Computed values

compound  space group  system  functional  energy relative to the unstrained structure [meV/atom]  uniaxial tensile stress (negative in compression) [GPa]
Y2CN2O2  P63/mmc  +1.5% uniaxial strain along [0001]  PET-OMat-S (machine-learned potential)  1.741  2.652